[DD-r²SCAN] HfO2 (Pca21), Ta on Hf's site, net spin 1 μB at charge 0 and 2 μB at charge -1 (remark: such values missed their lab check): emission width at 0 K (hole capture at charge -1) = 0.56 eV
[DD-r²SCAN] β-trisilicon tetranitride (#176), manganese atom occupying a silicon lattice site, M_tot = 4 μ_B at q = -1, M_tot = 5 μ_B at q = -2 (remark: such values missed their lab check): emission width at 0 K (electron capture at charge -1) = 0.65 eV, emission width at 0 K (hole capture at charge -2) = 0.61 eV
[HISS] gallium mononitride (GaN), palladium atom occupying a gallium lattice site, M_tot = 2 μ_B at q = -1, M_tot = 1 μ_B at q = -2 (remark: such values missed their lab check): emission width at 0 K (hole capture at charge -2) = 0.44 eV
[r2SCAN] 4H-carborundum (#186), vacancy-vacancy pair (Va_Si–Va_Si), hh configuration (hexagonal Si site + hexagonal Si site), total magnetic moment 6 μB for q = -2 and 5 μB for q = -3, metastable configuration for q = -2 (remark: the same atoms are lower as another defect; the spin is unsure; the pair isn't bound at some charges; such values missed their lab check): emission width at 0 K (electron capture at charge -2) = 0.31 eV, emission width at 0 K (hole capture at charge -3) = 0.31 eV
[DD-r²SCAN] zinc-blende SiGe, hydrogen at an interstitial site, chemically ordered alloy, total spin moment of 0 μ_B in the +1 charge state and 1 μ_B in the 0 charge state, with the 0 state in a metastable geometry (remark: one charge is never the lowest (negative U); such values missed their lab check): emission width at 0 K (electron capture at charge +1) = 0.08 eV, emission width at 0 K (hole capture at charge 0) = 0.10 eV
[HSE06] monoclinic zirconium(IV) oxide (#14), rhodium atom occupying a zirconium lattice site, M_tot = 1 μ_B at q = 0, M_tot = 0 μ_B at q = -1 (remark: the host also self-traps holes; such values missed their lab check): emission width at 0 K (hole capture at charge -1) = 0.50 eV
[r2SCAN] diamond cubic Si (Fd-3m), C on Si's site next to interstitial H, net spin 1 μB at charge 0 and 0 μB at charge -1 (remark: one charge would lose its carrier to a band; such values missed their lab check): emission width at 0 K (hole capture at charge -1) = 0.11 eV
[HSE06] alpha-quartz silicon(IV) oxide, vacant oxygen site, spin magnetic moments of 1 and 0 μB in charge states +1 and 0, respectively, metastable in charge state 0 (remark: one charge is never the lowest (negative U); such values missed their lab check): emission width at 0 K (electron capture at charge +1) = 0.69 eV, emission width at 0 K (hole capture at charge 0) = 0.72 eV
[HISS] indium gallium zinc oxide (InGaZnO₄) (#10), cobalt atom occupying a gallium lattice site, cation-ordered structure, total magnetic moment 4 μB for q = 0 and 3 μB for q = -1 (remark: such values missed their lab check): emission width at 0 K (hole capture at charge -1) = 0.52 eV
[r2SCAN] germanium (Ge), titanium at an interstitial site, M_tot = 2 μ_B at q = +2, M_tot = 3 μ_B at q = +1 (remark: one charge would lose its carrier to a band; such values missed their lab check): emission width at 0 K (electron capture at charge +2) = 0.07 eV
[HISS] corundum (aluminum(III) oxide), cobalt at an interstitial site, spin magnetic moments of 0 and 1 μB in charge states +3 and +2, respectively, metastable in charge state +2 (remark: such values missed their lab check): emission width at 0 K (electron capture at charge +3) = 0.88 eV
[HSE06] beta-Ga2O3 (C2/m), vacancy of O, on the O site with 3 Ga neighbours at a mean 1.87 Å, net spin 1 μB at charge +1 and 0 μB at charge 0, in a metastable form at charge +1 (remark: one charge is never the lowest (negative U); such values missed their lab check): emission width at 0 K (electron capture at charge +1) = 0.53 eV
[DD-r²SCAN] hafnium zirconate (HfZrO₄) (#7), copper atom occupying a hafnium lattice site, M_tot = 3 μ_B at q = 0, M_tot = 2 μ_B at q = -1 (remark: the same atoms are lower as another defect; the spin is unsure; such values missed their lab check): emission width at 0 K (electron capture at charge 0) = 0.49 eV